Calculated properties

MgZrBi [P4/nmm]
functional: PET-OMat-S (machine-learned potential)
polycrystalline shear modulus in the Voigt-Reuss-Hill approximation: 19.35 GPa
Hill-averaged Young's modulus: 52.89 GPa
elastic modulus C11: 88.41 GPa
elastic modulus C12: 67.60 GPa
elastic modulus C13: 41.06 GPa
elastic modulus C33: 118.8 GPa

rock salt yttrium antimonide [Fm-3m]
functional: WC
bulk modulus K: 66 GPa
measured: bulk modulus 66 GPa (NaCl type)